DFT results

With r²SCAN, we obtain for Cl3 Rb1 (P6_3/mmc) an ε_inf of 4.23.